Q: What does HSE06 ΔSCF on r2SCAN+rVV10 geometries give for an F atom (bonded to Cl; F-Cl 1.66 Å) of intact adsorbed ClF3 on monoclinic HfO$_{2}$(001) after fluorination, with 7.6 F atoms/nm² in bridge sites (surface coverage 0.95 nm⁻²) (remark: its lab check passed, but had no case like this; one of several forms of this termination; the surface is metastable, as it has a lower form; at best metastable, as a reacted form is lower; less sure, as electrons probably drifted into a level that the hole pulls down)?
A: The core-level F 1s binding energy (from the vacuum level of the adsorbate-free surface, calibrated to one measured line) is 692.91 eV.

Q: What does HSE06 ΔSCF on r2SCAN+rVV10 geometries give for a C atom (in C8H17N2Ni; bonded to 3 H and C; 3.1 Å above the adsorbate-free surface's top heavy atom; one of 4 alike) of the adsorbed product of the step O-H* + Ni(iPr-amd)2 → O-Ni(iPr-amd)* + HiPr-amd (iPr-amd = N,N'-diisopropylacetamidinato) on α-cristobalite SiO2(101) with 4.9 single silanols per nm² (coverage 0.61 per nm²) (remark: not checked against measurements; the product may have lower forms)?
A: The core-level C 1s binding-energy shift (relative to C bonded to 4 H in gaseous CH4) is -0.05 eV.